First-principles data

- palladium–antimony neutral-atom pair in isolation, screened-to-unscreened ratio of the internuclear potential, for the lowest state found: scalar-relativistic r2SCAN (remark: not checked against measurements) screening function φ(0.35 Å) 0.0923, screening function φ(0.4 Å) 0.0729, screening function φ(0.45 Å) 0.0593, screening function φ(0.5 Å) 0.0491, screening function φ(0.6 Å) 0.0336, screening function φ(0.7 Å) 0.0225
- the first transition state in the aqueous cleavage of the Si-O bond of Si(OH)2-O in the ring Si(OH)2O(SiH2O)3 (a cluster model of SiO2) by water, 3 further explicit waters, in pure water, associative path; at this point: Si-O forms: ωB97M-V/SMD//B3LYP-D4 Si-O WBO (bond to leaving group) 0.69, IAO atomic charge at the Si centre 1.88 e, IAO-derived partial atomic charge on the O being displaced -1.01 e, Si-O WBO (bond being formed) 0.23